crystal  symmetry  theory  formation energy [eV atom⁻¹]
Cu4Ru2Si  Cm, #8  r2SCAN meta-GGA  -0.13
NaZnBi  P4/nmm  r2SCAN meta-GGA  -0.28
Ni2MgH3  Cmce, #64  r2SCANh  -0.22
AuGe2O6B  C2/c, #15  r2SCAN meta-GGA  -1.66
IrCuO2  P-1, #2  r2SCAN meta-GGA  -0.64
ZrAl2N3  R3m, #160  r2SCAN meta-GGA  -1.59
Cu3Ir18Ta19  P4/mmm, #123  r2SCAN meta-GGA  -0.57
In2Ge2Te5  P1, #1  r2SCAN+rVV10  -0.24
SrCaLu2O5  P21/m  r2SCAN meta-GGA  -3.51
GaAg3SiO5  P-4, #81  r2SCAN meta-GGA  -1.46
Mn8Ti3Sc  C2/m, #12  r2SCAN meta-GGA  -0.09
Mn2Li6ON2S  Pc, #7  r2SCAN meta-GGA  -1.09
full-Heusler AuBa2Sb  -  r2SCAN+rVV10  -1.10
Hf2Mn4Zn3C3  Cmcm  r2SCAN meta-GGA  -0.35
TiCu2NaTe3  R3m, #160  r2SCAN meta-GGA  -0.52
Pb4Sr12Po3Te13  Im-3m, #229  r2SCAN+rVV10  -1.59